{"compound": "Sr3In3Al2", "space_group": "C2/m", "method": "r²SCAN", "mean Bader charge (Sr) [e]": 1.31, "mean Bader charge (In) [e]": -1.07, "mean Bader charge (Al) [e]": -0.36}